Computed values

With r²SCAN on HSE06 geometries, we obtain for Sn on Ga's site next to a vacancy of Ga in zinc-blende GaAs (space group F-43m) (charge 0, spin 1, about Cs symmetry, nucleus: Ga with 4 As at 2.44 to 2.47 Å, 4.58 Å from the atom with the most spin, mean of 2 alike) (remark: probably depends on the cell's size; the isotropic part lacks core polarization; in a test radical the isotropic part was over 25% off the all-electron value) an isotropic hf interaction constant a of ⁶⁹Ga of -15.8 MHz and a Ga-69 dipolar hyperfine constant A_dip (A∥ = A_iso + 2A_dip) of 0.98 MHz.

With detailed balance with unit sticking on r²SCAN+rVV10//rev-vdW-DF2, we obtain for CuCl on the (101) face of Al/Cu-terminated θ-CuAl₂ (remark: the same calculation in rev-vdW-DF2 missed its lab check on binding energies) a log₁₀ of the desorption rate coefficient in s⁻¹ at 200 °C of -26.1, a log₁₀ of the desorption rate coefficient in s⁻¹ at 300 °C of -18.8 and a log₁₀ of the desorption rate coefficient in s⁻¹ at 400 °C of -13.7.

Calculations on interstitial H in amorphous In-Sn-Zn oxide (In:Sn:Zn = 4:1:1) (mean over sites) with DD-PBE0 (remark: a learned potential made the glass; not checked against measurements; some of its traps are shallow in r2SCAN, and may ionise in a larger cell) yield a (+1/-1) thermodynamic transition level below the conduction band edge of -0.78 eV and a CTL (+1/-1) depth from the CBM, including any downhill hop at each charge of -0.80 eV.

With r²SCAN+rVV10, we obtain for Ruddlesden-Popper Sr5Ti4O13 with 1 Ca for Sr in 2 formula units (stress-free, space group P1, the ideal Ruddlesden-Popper cell's axes a ≤ b) (remark: not checked against measurements; the cell is polar, so this may be a frozen ferroelectric's response; includes local shifts around the defects) a P_ion (formal charges) of 3.2 μC/cm2.